Simulation summary

We ran PW6B95-D3(BJ)//ωB97X-D3(BJ) on the reactant-complex minimum along the gas-phase reaction coordinate for MoO₂Br₂ + HOSiH₂OSiH₂OH → MoO(OSiH₂OSiH₂OH)(OH)Br₂ (singlet; path: proton relay through the neighboring OH; second reactant: a molecular model of a pair of neighbouring silanols; surface modeled: silica) (remark: not checked against measurements) and found that its enthalpy change from the free reactants at 298 K is -52.6 kJ mol⁻¹. When an intermediate of the gas-phase ligand exchange Ru(Me-amd)2(CO)2 + Al(CH3)3 → Ru(Me-amd)(CH3)(CO)2 + Al(Me-amd)(CH3)2 (singlet, with both the old and the new bonds; Me-amd: N,N'-dimethylacetamidinate) is calculated with r2SCAN-D4//ωB97X-D3(BJ) (remark: not checked against measurements), the enthalpy change from the free reactants at 298 K is -82.2 kJ mol⁻¹.